Calculated properties

Calculations on the SnCd2Se2Te(11-20) surface (space group No. 156) (4.2 Å film) with SevenNet-l3i5 (machine-learned potential) yield a surface energy of 0.0 J m-2.
Calculations on the VWSi4(010) surface (space group No. 65) (7.8 Å film) with GGA-PBE (remark: doubtful: it includes the strain energy of another functional's geometry) yield a surface energy of 2.3 J m-2.
Calculations on the Cd2ZnSeTe2(010) surface (space group No. 44) (8.7 Å film) with GGA-PBEsol (remark: doubtful: it includes the strain energy of another functional's geometry) yield a surface energy of 0.3 J m-2.
With GGA-PBEsol, we obtain for the wurtzite zinc sulfide(10-10) surface (space group No. 186) (6.6 Å film) a surface energy of 0.5 J m-2.
Calculations on the (110) surface of LiAlF4 (space group P-43m) (8.8 Å film) with vdW-DF-cx yield a surface energy of 0.5 J m-2.
Calculations on the (100) surface of Co3Pd (space group Imm2) (3.9 Å film) with MACE-MPA-0 (machine-learned potential) yield a surface energy of 2.1 J m-2.
Calculations on the lithium scandate(001) surface (space group No. 92) (4.9 Å film) with GGA-PBEsol yield a surface energy of 1.3 J m-2.
Calculations on the Ti4AgCu(110) surface (space group No. 123) (6.2 Å film) with r2SCAN+rVV10 (remark: doubtful: it includes the strain energy of another functional's geometry) yield a surface energy of 2.3 J m-2.